DFT results

r2SCAN+rVV10 predicts that Se substituting for Sn in 2H-SnS2 (space group P-3m1) (1 in 9) has a lattice parameter along the a axis of 3.648 Å, a c of 5.965 Å, a mean dopant-site bond length (CN = 6) of 2.546 Å and a ΔV_atom/V_atom of -0.714 %.

r²SCAN gives NaP2SbS6 (space group P21) a lattice parameter along the a axis of 6.549 Å, a lattice constant b of 7.715 Å and a c of 9.405 Å.